[r²SCAN] Al3 Co4 Ta1 (I4/mmm), (1 0 0)-oriented surface, film thickness 6.1 Å: average nearest-neighbor distance ⟨d_NN⟩ = 2.461 Å, z_max − z_min of the slab's atomic positions = 4.161 Å, minimum distance between any two atoms = 2.394 Å
[HSE06] As1 Bi3 S6 (Cmc21), selenium substituting for sulfur (SeS) (next to 1 As and 3 Bi), 1/24 substitution: lattice parameter a = 10.88 Å, lattice constant b = 13.91 Å, lattice constant c = 7.094 Å, average bond length at the dopant site (4 nearest neighbors) = 2.975 Å, change in cell volume per atom = 1.693 %
[GGA-PBEsol] Hf1 Ni1 Ru1 Si2 (I-4m2), (1 0 0)-oriented surface, film thickness 3.8 Å: theoretical band gap = 0.00 eV
[r2SCAN+rVV10] Ge2ZrF8 (C2/m), O substituting for F (site 3 of 3), 1 in 32 (remark: doubtful: the cells may differ in a second way, such as a distortion that only some of them made, so their differences needn't come from the stated change): energy of substitution = 1.74 eV
[r2SCAN+D3(BJ)] Al3 As7 Ga3 In1 (R3m): theoretical maximum gap around the Fermi energy = 0.708 eV, theoretical ε(lowest unoccupied) − ε(highest occupied) = 0.708 eV
[HSE06] Ruddlesden-Popper strontium orthotitanate, bromine substituting for oxygen (BrO) (next to 1 Ti), 1/20 substitution (remark: doubtful): cell spin magnetic moment = 0.500 μB, highest spin magnetic moment among all atomic sites = 0.222 μB
[AM05] Li2 Na2 O1 S3 Zr1 (Cm) (remark: doubtful: it includes the strain energy of another functional's geometry): ΔE_mix vs. C2/m Na2Li2ZrO4 and C2/m Na2Li2ZrS4 = -3.914 meV/atom
[r2SCAN+rVV10] rock-salt yttrium nitride (Fm-3m), palladium substituting for yttrium (PdY), 1/16 substitution: cell spin magnetic moment = 1 μB, highest spin magnetic moment among all atomic sites = 0.567 μB
[AM05] VPt3 (P63/mmc), (0001) surface, 6.7 Å film (remark: doubtful: it includes the strain energy of another functional's geometry): specific surface energy = 2.10 J/m²
[HSE06] Mg1 Sb2 Sn2 (Cmc21), (1 0 0)-oriented surface, film thickness 7.1 Å: theoretical band gap = 0.00 eV
[HISS] LaRuFeP2 (I-4m2), (100) surface, 9.8 Å film: average DOS within approximately ±0.2 eV of the Fermi level = 0.348 states/eV per atom
[LDA] S3 Se7 Sn3 Zr2 (Cm), neutral vacancy on the sulfur sublattice (VS) (next to 1 Sn and 2 Zr), supercell of 30 atoms: theoretical ε(lowest unoccupied) − ε(highest occupied) = 0.000 eV
[r2SCAN+SOC] Pt2AgGa (P4/mmm), Si substituting for Ga, 1 in 8: energy of substitution = 0.11 eV
[GGA-PBEsol] β-platinum dioxide (Pnnm), (1 0 0)-oriented surface, film thickness 6.7 Å: specific surface energy = 1.72 J/m²
[HSE06] Cr1 Ni3 Pt4 (C2/m): average DOS within approximately ±0.4 eV of the Fermi level = 0.356 states/eV per atom, spin polarisation near the Fermi level = -25.95 %, highest spin magnetic moment among all atomic sites = 3.191 μB
[PET-OMat-S (machine-learned potential)] As4 Hf1 Ni3 Pd1 Ti1 Zr1 (P1), neutral arsenic self-interstitial (As_i), 33-atom supercell, elemental reference states: formation energy = 1.39 eV
[LDA] Ag1 Ca2 Cu2 (C2/c), (0 1 0)-oriented surface, film thickness 11.1 Å: work function Φ = 3.30 eV
[HSE06] Ca1 Pd4 Sb3 Sr2 (P-4m2): average DOS within approximately ±0.4 eV of the Fermi level = 0.350 states/eV per atom
[r²SCAN] magnesium orthogermanate (Pbam), (0 1 0)-oriented surface, film thickness 9.0 Å: electron affinity χ = 2.78 eV
[r²SCAN] Ba4 Cu1 Ir1 Zn2 (P-6m2), (11-20)-oriented surface, film thickness 6.6 Å: average DOS within approximately ±0.2 eV of the Fermi level = 0.841 states/eV per atom
[r2SCAN+SOC] Pb4 S5 Se2 Sn3 (Cm), neutral lead on the tin site (PbSn) (site 3 of 3), 42-atom supercell, elemental reference states (remark: doubtful: it includes the strain energy of another functional's geometry): formation energy = -0.35 eV
[PET-MAD-S 1.6 (machine-learned potential)] Ca1 Pd5 Si2 Y1 (P4/mmm), lanthanum substituting for yttrium (LaY), 1/4 substitution: energy of substitution = 0.10 eV
[HISS+SOC] Ir1 La1 Ni2 (R3m): theoretical band gap = 0.00 eV
[GGA-PBEsol] Mo8 Ti1 (C2/m), (0 1 0)-oriented surface, film thickness 4.4 Å: specific surface energy = 3.00 J/m²